DFT results

PET-MAD-S 1.6 (machine-learned potential) run on orthorhombic GaIn7P4As4 (Pmm2, #25) finished: lowest optical phonon frequency at Γ (imaginary shown as negative) = 54.15 cm^-1
PET-OMat-S (machine-learned potential) run on NaCrMoS4 (P2/m) finished: lowest optical phonon frequency at Γ (imaginary shown as negative) = -168.4 cm^-1